First-principles data

- monoclinic tungsten(IV) oxide: r²SCAN+U spin moment of W 0.70 μB